First-principles data

With GFN1-xTB (tight binding), we obtain for rhombohedral Ge5 Si2 Sn1 in R3m, No. 160 (at a pressure of 1.5 GPa) a calculated bandgap of 0.00 eV.
With HSEsol, we obtain for a freestanding sheet of Bi4 Ge1 Sn1 Te8 (uniaxially strained in-plane by +1%, normal to a shortest lattice vector) (remark: doubtful: the k-points may have missed a band edge, or a crossing of bands) a calculated bandgap of 0.40 eV.
With LDA (VWN), we obtain for tetragonal C1 Hf2 N2 Ti1 in I4mm, No. 107 (biaxial ε$_∥$ = +1%, (001) plane) a calculated bandgap of 0.00 eV.
With HSE06 hybrid DFT, we obtain for orthorhombic Mg1 O5 Ti1 Zr1 in Amm2, No. 38 (shear strain of +4.5% between the [100] and [010] directions) a calculated bandgap of 4.71 eV.
With AM05, we obtain for rhombohedral As1 Cd1 Cl1 Zn1 in R3m, No. 160 (at a pressure of 1.5 GPa) a calculated bandgap of 0.00 eV.
Calculations on tetragonal Al1 Lu2 O6 Sc1 in P4/mmm, No. 123 (at the lattice parameters of La$_2$ScAlO$_6$) with WC yield a calculated bandgap of 2.36 eV.
With r2SCAN meta-GGA, we obtain for TiPd2Mg in P4/mmm a calculated bandgap of 0.00 eV.
Calculations on TaMoCSi in R3m with LAK yield a calculated bandgap of 0.00 eV.